Calculated properties

Formula & Method & Result \\
\hline
bilayer with ZrS₃ on top of In2Se3-tet & r2SCAN+rVV10 with HSE06 band edges & conduction-band edge of ZrS₃ above that of In₂Se₃-tet -0.603 eV \\
InOBr on ZrSeS & r2SCAN+rVV10 with HSE06 band edges & conduction-band edge of InOBr above that of ZrSeS 0.586 eV \\
bilayer with ZrSe₃ on top of Bi₂Te₂S & r2SCAN+rVV10 with HSE06 band edges & conduction-band edge of ZrSe₃ above that of Bi₂Te₂S 0.342 eV \\
HfSeS on MoSeS & r2SCAN+rVV10 with HSE06 band edges & conduction-band edge of HfSeS above that of MoSeS -0.366 eV \\
bilayer with GaTe on top of MoTe₂ & r2SCAN+rVV10 with HSE06 band edges & conduction-band edge of GaTe above that of MoTe₂ 0.185 eV \\
TeO2 on SnS2 & r2SCAN+rVV10 with HSE06 band edges & conduction-band edge of TeO₂ above that of SnS₂ 1.97 eV \\
bilayer with WSeTe on top of Mo₀.₇₅W₀.₂₅S₂ & r2SCAN+rVV10 with HSE06 band edges & conduction-band edge of WSeTe above that of Mo₀.₇₅W₀.₂₅S₂ 0.859 eV \\
bilayer with InOCl on top of InSe & r2SCAN+rVV10 with HSE06 band edges & conduction-band edge of InOCl above that of InSe -0.376 eV \\
bilayer with WS₂ on top of MoSSe & r2SCAN+rVV10 with HSE06 band edges & conduction-band edge of WS₂ above that of MoSSe -0.138 eV \\
bilayer with BiOI on top of MoS₂ & r2SCAN+rVV10 with HSE06 band edges & conduction-band edge of BiOI above that of MoS₂ -0.611 eV \\
MoSe2 on WSSe & r2SCAN+rVV10 with HSE06 band edges & conduction-band edge of MoSe₂ above that of WSSe -0.494 eV \\
CH on In2Se3-tet & r2SCAN+rVV10 with HSE06 band edges & conduction-band edge of CH above that of In₂Se₃-tet 2.93 eV \\